Simulation summary

Formula  Space group  System  Theory  Result
Ga₂B₂N₃As  P3m1, No. 156  -  rev-vdW-DF2  optical reflectivity at a wavelength of 589 nm 64.17 %; refractive index at a wavelength of 589 nm 0.890; Im(ñ) at 589 nm 2.524; refractive index at a wavelength of 193 nm 1.233; Im(ñ) at 193 nm 1.746
C₁₂H₂₄N₂Te₂  P-1, No. 2  -  r2SCAN+D3(BJ)  volume 9.9 A^3/atom
intermetallic YZn₄Ga₂  Cmmm, No. 65  at 5 GPa  HSE12s  density of states within about 0.2 eV of the Fermi energy 0.257 states/eV per atom
intermetallic RuAg₃Co₂  P3m1, No. 156  on the lattice of RuNi3Co2  r2SCAN meta-GGA  density of states within about 0.2 eV of the Fermi energy 0.665 states/eV per atom; spin polarization near EF -24.73 %; maximum local spin moment 1.727 Bohr magnetons
ordered LiMg₀.₅Zn₀.₅N  R3m, No. 160  -  HSE06 hybrid DFT  calculated energy band gap 2.64 eV
intermetallic Pd₃NiAu₂  P4/mmm, No. 123  on the lattice of Pd3NiCu2  DFT (PBEsol)  net magnetization 0.16 μB/atom
CdB₂O₄  I4/m, No. 87  -3.6% uniaxial strain along [001]  DD-RSH-CAM  calculated lowest direct bandgap 7.038 eV
ordered Hf₀.₁₂₅Zr₀.₈₇₅  Immm, No. 71  +2.4% biaxial strain in the (100) plane  r2SCAN meta-GGA  volume 23.9 A^3/atom
calcium cobalt copper oxide (Ca₂Co₂CuO₅)  Amm2, No. 38  +2% biaxial strain in the (001) plane, other dimensions held  r2SCAN meta-GGA  maximum local spin moment 2.259 Bohr magnetons; elastic strain energy 10.25 meV per atom; average in-plane stress (tensile positive) 4.368 GPa
Ca₂CdPBi  Cmc2₁, No. 36  -1.5% uniaxial strain along [100]  HSE06 hybrid DFT  lattice constant a 4.362 Å; b-axis lattice constant 17.64 Å; c 7.022 Å; volumetric mass density 5.315 g cm⁻³; ⟨dNN⟩ 2.859 Å; minimum first-shell distance around Cd 2.678 Å
cesium mercury thallium chloride (CsHgTlCl₆)  P312, No. 149  +2% uniaxial strain along [11-20]  DFT (PBEsol)  conduction-band effective mass 0.85 m₀
titanium molybdenum germanide (Ti₂MoGe₆)  C222, No. 21  on the lattice of V2MoGe6  HSE06 hybrid DFT  density of states within about 0.2 eV of the Fermi energy 0.229 states/eV per atom